Computed values

* a free-standing (010) film of 6 cation layers cut from polar orthorhombic (Pca21) ZrO2, polar axis c, with 3 H2O taken up on each face per 27 Å² cell: one-shot HSE06 on r2SCAN+rVV10 orbitals and geometries (remark: not checked against measurements) energy relative to the bulk monoclinic (P21/c) phase and free H2O at 0 K -27.6 meV per cation, energy of the crystal that it was cut from relative to the bulk monoclinic (P21/c) phase 62.4 meV per cation
* a free-standing (101) film of 5 cation layers cut from tetragonal (P42/nmc) HfO2, indexed on a 3.6 × 3.6 × 5.2 Å cell, with 5 H2O taken up on each face per 45 Å² cell: r2SCAN+rVV10 (remark: not checked against measurements; it may have no barrier to the lower form; only metastable) energy relative to the bulk monoclinic (P21/c) phase and free H2O at 0 K -30.7 meV per cation, energy above the lowest structure found for this film 10 meV per cation